| compound | symmetry | method | mixing enthalpy with respect to Pnma AgSbSe and Pnma AgAsSe [meV/atom] |
|---|---|---|---|
| Ag2SbAsSe2 | Pmn21 | r²SCAN | -5.506 |